hafnium carbide (HfC) (space group #225), palladium hopping between interstitial positions by DFT (r2SCAN) -> QTAIM (Bader) net atomic charge of Pd at the saddle point -0.39 e, μ(Pd) at the transition state 0 Bohr magnetons, V<sub>rel</sub> (saddle point) 25.7 Å3, d<sub>min</sub>(Pd-C) at the TS 1.98 Å, d<sub>min</sub>(Pd-Hf) at the TS 2.23 Å
indium nitride (InN) (space group #186), wurtzite-type, sheared along [1-100] on (0001) with the remaining stresses relaxed to zero by DFT (PBEsol) -> true stress in shear at 38.5% strain 9.39 GPa
amorphous InZnO_x (In/Zn = 1/2), In atom (bonded to 5 O at 2.02 to 2.26 Å), pristine, quenched model 5 by DFT (r2SCAN) (remark: such values missed their lab check, which had only other elements; a learned potential made the glass; the sign means little, as η is near 1) -> C_Q (e²qQ/h) of ¹¹⁵In 250 MHz, EFG asymmetry parameter η 0.96
amorphous InGaO_x (In/Ga = 1/1), O atom (bonded to 2 In and 2 Ga; 3.17 Å from the defect) at an O vacancy (charge 0; the missing O was bonded to 1 In and 2 Ga; nearest metals Ga at 1.4 Å, In at 1.9 Å, Ga at 2.2 Å, In at 3.6 Å and Ga at 3.7 Å) by LAK on r2SCAN geometries (remark: such values missed their lab check; a learned potential made the glass) -> oxygen-17 quadrupolar coupling C_Q -2.38 MHz
(2×1)-reconstructed Si(100) surface with each dimer atom capped by one F, Hf atom (bonded to 3 N and 5 C, and to F of the surface) of intact adsorbed HfCp(NMe2)3, adsorbed at an areal density of 0.85/nm² by PBEsol ΔSCF on r2SCAN+rVV10 geometries (remark: not checked against measurements; partly dissociated, with a bond stretched by over 18%; at best metastable, as a reacted form is lower; less sure for a transition metal in a compound) -> core-level shift (CLS) of Hf 4f7/2 referenced to Hf with 3 N and 5 C bonded neighbors in the isolated HfCp(NMe2)3 molecule 1.43 eV
gaseous BCl2(NiPr2)⁻, doublet, anion of: dichloro(diisopropylamino)borane by ωB97X-D3(BJ) (remark: the ion is at best metastable) -> shortest center-to-ligand B-Cl distance 1.885 Å, longest B–Cl distance from the central atom to a ligand 1.924 Å, B-N internuclear distance 1.465 Å, ∠Cl–B–Cl 108 degrees, smallest Cl–B–N valence angle 114 degrees, max. bond angle Cl-B-N 115 degrees
magnesium oxide (MgO), point defect Hf<sub>Mg</sub>, spin-polarized, total moment 1 μB at charge state +1 and 2 μB at charge state 0 by DFT (r2SCAN) (remark: a real capture probably passes through an excited state; from an extrapolated curve; such barriers missed their lab check, and real ones can be far lower) -> E<sub>b</sub>,n (classical, CC diagram, q = +1 before capture) 0.22 eV, electron capture barrier from Marcus theory (initial charge state +1) 0.22 eV
aluminum nitride (AlN), V<sub>N</sub>–Zr<sub>Al</sub>, charge 0, spin 1, about Cs symmetry, nucleus: Al with 3 N at 1.89 to 1.92 Å, 2.84 Å from the atom with the most spin by PBEsol on HSE06 geometries (remark: the isotropic part lacks core polarization) -> ²⁷Al isotropic hyperfine coupling constant 66.4 MHz, ²⁷Al dipolar hyperfine coupling b (A<sub>∥</sub> = a<sub>iso</sub> + 2b) 6.63 MHz
non-crystalline GeSe, reaction Ge-Ge + H2S → Ge-SH + H-Ge of one molecule with one Ge-Ge bond, at one typical 2.6 Å bond, attacked Ge bonded to 3 Se and 1 Ge, leaving Ge bonded to 2 Se and 1 Ge at 94° and 103° to the bond by r2SCAN+rVV10 (remark: this method missed its lab check on reaction energies; a learned potential made the glass; the attacked bond doesn't fully break) -> Δ<sub>r</sub>G at 25 °C and gas partial pressures of 1 bar each 1.94 eV, Δ<sub>r</sub>G at 400 °C and gas partial pressures of 1 bar each 2.56 eV, Δ<sub>r</sub>G at 900 °C and gas partial pressures of 1 bar each 3.34 eV
R-3c α-Ga<sub>2</sub>O<sub>3</sub> with 1.04% F_O (F concentration 6.5×10²⁰ cm⁻³), periodic dopants in the neutral charge state, lattice vectors of the r2SCAN-relaxed undoped host by DFT (r2SCAN) (remark: not checked against measurements) -> Δ(E<sub>F</sub> − E<sub>CBM</sub>) on switching on spin-orbit coupling for the pristine host in the rigid-band approximation (RBA) at the same n-type carrier density 0.000 eV
bixbyite indium oxide, point defect Te<sub>O</sub>, N↑ − N↓ equivalent to 0 μB at q = +6 and 1 μB at q = +5, higher-lying local minimum at q = +6 by hybrid DFT (HSE06) (remark: it has rearranged away from the named sites; a lower state was found; one charge is never the lowest (negative U); an unsure charge correction; one vibration describes it poorly; such values missed their lab check) -> S (q = +6, from the q = +5 geometry) 51, effective vibrational energy ħΩ of the charge +6 state along the +6/+5 configuration coordinate 30 meV, effective vibrational energy ħΩ of the charge +5 state along the +6/+5 configuration coordinate 25 meV
hydroxyl-covered wurtzite-type ZnO(0001) bearing 5.6 bridge-bonded OH groups per square nanometer, surface O atom (bonded to Zn, and to Cl of the adsorbate; 0.7 Å above the adsorbate-free surface's top heavy atom) beside reacted ClF3 (split into ClF2 (on O and Zn) and F (on Zn)), adsorbed at an areal density of 0.92/nm² by r2SCAN on r2SCAN+rVV10 geometries (remark: the slab has an unscreened polarization field; other products may be lower) -> initial-state Bader charge of O (no core hole) -0.82 e
bare a-HfO<sub>2</sub>, ligand transfer O* + BBr3 → O-BBr2* + Br*, which hands Br to a top Hf atom (originally bonded to 5 O), surface unit cell of 1.19 nm² by r2SCAN+rVV10 (remark: one patch of a glass that a learned potential made) -> Br-Hf distance of the newly formed bond in the product 2.55 Å, B-O distance of the newly formed bond in the product 1.33 Å
supported Ag_4 cluster on a single layer of MoSe<sub>2</sub>, adsorbed without reacting with the surface by r2SCAN+rVV10 (remark: this method missed its lab check) -> energy difference between heaped or upright and flat-lying structures (former minus latter) -0.16 eV
monoclinic ZrO2 (space group P21/c), Ga on Zr's site next to a vacancy of O, charge -3, on the O site with 3 Zr at 2.05 to 2.16 Å, atom: O with 1 Ga at 1.89 Å and 2 Zr at 2.07 to 2.16 Å, 1.9 Å from the defect by r2SCAN ΔSCF (remark: such values missed their lab check) -> O 1s core-level shift relative to the same site in the perfect crystal -0.49 eV, O 1s core-level binding energy shift relative to the average over O sites in the perfect crystal -0.71 eV, O 1s initial-state CLS vs. the equivalent site in defect-free bulk -0.37 eV, final-state contribution to the O 1s core-level shift relative to the same site in the perfect crystal -0.12 eV
near-interface O vacancy in the nitrided SiO<sub>2</sub>/4H-SiC system on the polar (0001) and (000-1) faces, 2.0 Å into the amorphous SiO2 from interface 1, the Si face, (0001), of 4H-SiC against nitrided SiO2, at a site bonded to 2 Si, Fermi level at the VBM of 4H-SiC, against O2 molecules by hybrid DFT (HSE06) (remark: one site in one model; the carrier is trapped on other atoms nearby; its rebonding leaves an atom further out short of a bond; not checked against measurements) -> E^f (q = +1) 3.46 eV
excess Pt atom in non-crystalline NbN, inserted into the largest voids, then relaxed, average over sites by PBEsol on r2SCAN geometries (remark: not checked against measurements; a learned potential made the glass; the glass settled further at some sites) -> dissolution energy relative to bulk Pt 0.57 eV
zircon-type ZrSiO<sub>4</sub>, V<sub>Si</sub>–V<sub>O</sub>, charge -1, spin 1/2, about C1 symmetry, nucleus: O with 2 Zr at 1.92 to 2.00 Å, 2.6 Å from the atom with the most spin by r2SCAN on HSE06 geometries (remark: this charge is never the stable one; in a test radical the isotropic part was over 25% off the all-electron value) -> a<sub>iso</sub>(¹⁷O) -11.4 MHz, ¹⁷O dipolar hyperfine coupling T (A∥ = a<sub>iso</sub> + 2T) -5.01 MHz
gas-phase ion-pair formation e⁻ + Co(NMe2) → Co⁻ + NMe2⁺ (rearranged) + e⁻ by B2GP-PLYP-D3(BJ)//ωB97X-D3(BJ) (remark: not checked against measurements; a ground state's spin is unsure) -> thermochemical threshold at 0 K 6.70 eV
amorphous mixed oxide of indium, gallium and zinc in the atomic proportions 2:3:1, O atom (of a hydroxyl; neighbours Ga at 1.91 Å (which has 5 O), In at 2.16 Å (6 O); H at 0.979 Å; 0.98 Å from the defect) at interstitial H (charge +1; as a hydroxyl; nearest metals Ga at 2.4 Å, Ga at 2.7 Å, In at 2.7 Å, Zn at 2.8 Å and Ga at 2.9 Å) by r2SCAN with a full core hole (remark: such values missed their lab check; a learned potential made the glass) -> defect-induced shift of the same atom's O K-edge onset 2.09 eV, ΔE<sub>centroid</sub> (O K-edge XAS, relative to the same atom without the defect) 0.86 eV
amorphous Ga2O3, H on metal at an O vacancy holding one H (charge +1) by HSE06 on r2SCAN geometries (remark: such values missed their lab check, which had only other elements; a learned potential made the glass; some sites include a lasting rearrangement of the glass) -> ²H quadrupole coupling e²qQ/h (C_Q), average magnitude over 24 sites 0.076 MHz, smallest absolute ²H quadrupole coupling constant C_Q among 24 sites 0.051 MHz, largest absolute ²H quadrupole coupling constant C_Q among 24 sites 0.096 MHz, 1σ width of the distribution of ²H quadrupolar coupling (C_Q) magnitudes over 24 sites 0.010 MHz, size of the quadrupole coupling C_Q of ²H, mean over the 8 sites where it's bonded to 1 Ga 0.079 MHz, size of the quadrupole coupling C_Q of ²H, mean over the 15 sites where it's bonded to 2 Ga 0.075 MHz
indium phosphide (InP), point defect C<sub>In</sub>, BTE-RTA, T = 300 K, off-centre C with q = -1, n<sub>def</sub> = 1 × 10^20 cm^-3, phonon–electron scattering omitted by HSE06 (partly with r2SCAN force constants) + T-matrix and Boltzmann transport (remark: the same calculation in r2SCAN missed its lab check on dopants that give free carriers; the defect's scattering is probably a little low; rough, as its electronic state depends on the k-points) -> phonon frequency at 50% thermal conductivity accumulation 0.90 THz, phonon mean free path at 50% cumulative thermal conductivity 710 nm
F-terminated α-cristobalite SiO<sub>2</sub>(101) (4.9 F nm⁻²), etch step (*O)3SiF + CF3(g) → (*O)2SiF(CF3) + *O• (CF3• breaking the Si-O back bond, from the Si side), 1.63 nm² supercell by RPBE//r2SCAN+rVV10 (remark: not checked against measurements) -> adsorption energy ΔE<sub>ads</sub> of the unreacted species (more negative = more strongly bound) 0.17 eV, E(product) − E(separated reactants) 2.47 eV
bare Al(111), etch step CH3F(g) → CH3 (on 1 Al) + F (on 1 Al) (CH3F breaking its C-F bond), 1.10 nm² cell by transition-state theory on r2SCAN+rVV10 (remark: not checked against measurements) -> log10 r (r in s⁻¹ per free site) from the gas phase at 1 Torr, 25 °C -3.3, log10 r (r in s⁻¹ per free site) from the gas phase at 1 Torr, 250 °C -0.4, log10 r (r in s⁻¹ per free site) from the gas phase at 1 Torr, 600 °C 1.5, log10 k<sub>ads</sub>→TS (s⁻¹) at 25 °C, adsorbed state as reactant 3.5, log10 k<sub>ads</sub>→TS (s⁻¹) at 250 °C, adsorbed state as reactant 7.3
Ru2Al3 (space group I4/mmm), dissolved Rh, rich limits set by the pure elements or spontaneous vacancies, ignoring other compounds by optB86b-vdW on r2SCAN geometries (remark: the same calculation in r2SCAN missed its lab check; this route is in doubt) -> equilibrium E<sub>a</sub> for Ru-vacancy-assisted diffusion from the ground-state site, Ru-rich 5.41 eV, equilibrium activation energy Q for diffusion via Al vacancies in the Ru-rich limit, measured from its lowest-energy site 3.91 eV, equilibrium activation energy Q for diffusion via Ru vacancies in the Al-rich limit, measured from its lowest-energy site 3.74 eV, equilibrium E<sub>a</sub> for Al-vacancy-assisted diffusion from the ground-state site, Al-rich 7.81 eV
gas-phase protolysis Sc(acac)3 + HCl → Sc(acac)2Cl + Hacac, Hacac: acetylacetone (enol), acac: acetylacetonate by ωB97X-D3(BJ) -> activation entropy at 298 K and 1 bar relative to the separated reactants on the singlet surface -162.2 J/(mol K), ZPE correction to the singlet barrier height measured from the isolated reactants 5.0 kJ mol⁻¹
wurtzite GaN (space group P63mc), Sc on Ga's site next to interstitial N, net spin 1 μB at charge +2 and 2 μB at charge +1 by DFT (r2SCAN) (remark: other motions may carry the capture; the carrier changes its orbital on the way; one charge would lose its carrier to a band; from an extrapolated curve; such barriers missed their lab check, and real ones can be far lower) -> electron capture barrier from Marcus theory (initial charge state +2) 0.39 eV
MgCl<sub>2</sub> stacked on PtSe<sub>2</sub> in parallel orientation, AbC CaB registry, site letters run upward, cations lowercase and anions uppercase, layers constrained to equal in-plane lattice constants by HSE06-D3(BJ) on r2SCAN+rVV10 geometries (remark: not checked against measurements) -> electrostatic potential offset between vacuum plateaus (top minus bottom) 75.4 mV
bare α-Al2O3(1-102), surface Al atom (bonded to 5 O, and to Cl of the adsorbate; 0.1 Å below the adsorbate-free surface's top heavy atom) beside reacted HCl (split into Cl (on Al) and H (on O)), coverage 0.82 per nm² by r2SCAN on r2SCAN+rVV10 geometries (remark: other products may be lower) -> initial-state Bader charge of Al (no core hole) 2.50 e, final-state partial charge on Al from Bader analysis, including the charge of the core hole 2.86 e
amorphous GaZnO_x (Ga/Zn = 1/1), O atom (neighbours Ga at 1.82 Å (which has 3 O), Zn at 1.90 Å (4 O), Ga at 1.96 Å (5 O); 3.02 Å from the defect) at an O vacancy holding one H (charge 0; as H on metal; the missing O was bonded to 1 Ga and 3 Zn; nearest metals Zn at 1.8 Å, Zn at 1.9 Å, Ga at 1.9 Å, Ga at 2.9 Å and Zn at 3.0 Å) by DFT (r2SCAN) (remark: a learned potential made the glass; it may ionize in a larger cell; this form is never the stable one in HSE06) -> local s spin magnetization inside the PAW sphere 0.007 electrons, atomic p spin population (PAW sphere) 0.042 electrons
β-Si3N4(0001) with 6.0 Si-H and 6.0 NH per nm², one impact of a neutral 25 eV Ar atom, incident along the normal, aimed at a point 0.1 Å from the highest Si atom, on a line that passes 0.90 Å from H 1.0 Å above the top and 0.10 Å from Si 0.1 Å below the top, slab at 0 K by r2SCAN molecular dynamics (remark: not checked against measurements; one trajectory, not a mean) -> final kinetic energy of the scattered Ar atom 2.83 eV, energy ratio E<sub>1</sub>/E<sub>0</sub> of the scattered Ar projectile 11.3 %, off-normal exit angle of the reflected Ar projectile 12 degrees, Ar scattering angle on reflection (0 = undeflected) 168 degrees
HfF<sub>3</sub>-NH<sub>2</sub> cluster (model of an oxidised hafnium nitride surface) at the second transition state of aqueous Hf-N cleavage by HCl, 3 further explicit waters, etchant at 1 mol/L, its parts already together, a path on which the metal first binds the new group; at this point: Hf-N breaks and H transfer by B3LYP-D4/C-PCM -> hafnium–nitrogen separation along the bond to the leaving group 3.071 Å, unsigned wavenumber of the imaginary mode 172 cm⁻¹